| Formula | Symmetry | Case | Theory | Remark | Substitution energy [eV] |
|---|---|---|---|---|---|
| ordered Cd0.5Hg0.5Se | P1, #1 | Al_Hg (site 1 of 2), on 1 of 8 sublattice sites | r²SCAN+rVV10 | - | -1.16 |
| ordered Hf0.5Ti0.5Se2 | P2/m, #10 | Ta_Ti, on 1 of 4 sublattice sites | r²SCAN | doubtful: it includes the strain energy of another functional's geometry | 1.23 |
| Ca1 Cs2 F6 Mn1 | Fm-3m, #225 | O_F, on 1 of 18 sublattice sites | r²SCAN | - | 2.44 |
| ordered GaAs0.5Sb0.5 | P1, #1 | Te_As (site 2 of 2), on 1 of 8 sublattice sites | MACE-MPA-0 (machine-learned potential) | - | 0.12 |
| Ca2 In1 Zn2 | P4/mbm, #127 | Al_In, on 1 of 6 sublattice sites | HSE06 | - | 0.66 |
| L10 NiPt | P4/mmm, #123 | Li_Pt, on 1 of 16 sublattice sites | PET-OMat-S (machine-learned potential) | - | -0.35 |
| Al2 Ge2 O8 Sr1 | P-3, #147 | N_O (2-fold site), on 1 of 24 sublattice sites | MACE-MPA-0+D3(BJ) (machine-learned potential) | - | 4.91 |
| Al3 Co2 Pt1 Zr3 | P-62m, #189 | Ru_Co, on 1 of 6 sublattice sites | HSE06 | - | -1.02 |
| Ca1 La3 O12 Ti4 | Pm, #6 | F_O (site 7 of 8), on 1 of 24 sublattice sites | PBEsol | - | 1.08 |
| AuCu5Zn2 | Pbam | Pt substituting for Au, 1 in 4 | HSE06 | - | -0.87 |
| Ga4 Mg2 Zn3 | Fmmm, #69 | In_Ga, on 1 of 16 sublattice sites | HSE06 | - | 0.11 |
| Ga4 Pt1 Rh1 | P4/mmm, #123 | Zn_Ga, on 1 of 16 sublattice sites | PET-OMAD-S (machine-learned potential) | - | 0.38 |
| beta-InSe | P63/mmc | Au substituting for Se, 1 in 16 | vdW-DF2 | doubtful | 1.38 |
| B2 Ga1 In1 Nb4 | P-6m2, #187 | Hg_Ga, on 1 of 4 sublattice sites | r²SCAN | - | 1.12 |
| Al3 As7 Ga4 | P1, #1 | Pb_Al (site 2 of 2), on 1 of 6 sublattice sites | r²SCAN | - | 2.27 |
| B1 P1 Se4 | P222, #16 | As_Se (site 1 of 2), on 1 of 32 sublattice sites | r²SCAN+D3(BJ)-ATM | doubtful: it includes the strain energy of another functional's geometry | 1.10 |